compound	symmetry	method	result
Cs3PbMn2Cl9	P-3m1	r²SCAN+U+rVV10 shifted to the HSE06 gap	onset of direct absorption at 1 per μm 4.66 eV; calculated onset above band gap 0.27 eV; onset of direct absorption at 10 per μm 4.80 eV; direct absorption at 589 nm 0.00 per μm; efficiency of an ideal solar cell 0.5 μm thick by direct absorption 0.0 %
rhombohedral Sc2MgO	R3m	DFT-r2SCAN	reflectance (450 nm) 49 %; reflectance (550 nm) 54 %; reflectance (633 nm) 56 %; reflectance (650 nm) 58 %
CsSb2Br7	P-1	r²SCAN+rVV10	electron density of states mass 4.0 m_e; effective density of conduction states at 300 K 2e+20 per cm³; distance to the next conduction band 0.02 eV; hole mass 3.8 m_e; hole density of states mass 5.3 m_e; effective density of valence states at 300 K 3e+20 per cm³
rhombohedral NaTlV2Cl8	R-3	r²SCAN+U+rVV10	electron density of states mass 9.7 m_e; effective density of conduction states at 300 K 7.6e+20 per cm³; distance to the next conduction band of its spin 0.00 eV; distance to the conduction bottom of the other spin 0.87 eV; hole mass 13 m_e; hole density of states mass 11 m_e
orthorhombic Fe5RhAl6	Cmmm	DFT-r2SCAN	largest spin moment within a sphere 2.29 μB
orthorhombic Cs2MnSnSe4	Fddd	r²SCAN+rVV10	electrons per atom (filled shells, Cs 5p) 6.0; band centre from the valence band top (filled shells, Cs 5p) -8.16 eV; electrons per atom (filled shells, Mn 3d) 5.3; band centre from the valence band top (filled shells, Mn 3d) -2.40 eV; electrons per atom (filled shells, Sn 5s) 1.2; band centre from the valence band top (filled shells, Sn 5s) -8.01 eV
monoclinic CrGa2Al8	C2/m	DFT-r2SCAN	plasma frequency 4.95 eV; rms Fermi velocity 6.59 ×10⁵ m/s; resistivity times mean free path 14.5 ×10⁻¹⁶ Ω m²; lowest plasma frequency 4.06 eV; highest plasma frequency 5.82 eV; resistivity times mean free path along best axis 11.1 ×10⁻¹⁶ Ω m²
MgRh2Si	P4/mmm	DFT-r2SCAN	permittivity at 633 nm (ε1) -0.16; permittivity at 633 nm (ε2) 17